Q: What does r2SCAN give for trigonal Hf4V3C3Cl7F in P3m1?
A: The CIE 1976 a,b chroma is 4, the lightness index L* is 47, the CIE a* is -1, the CIE b* is 4, the lowest of the three principal plasma energies is 0.00 eV and the intermediate-to-maximum principal plasma frequency ratio is 0.98.

Q: What does r2SCAN+rVV10 give for NaSc3S4 in R-3m?
A: The modulus of elasticity in shear is 50 GPa and the E is 123 GPa.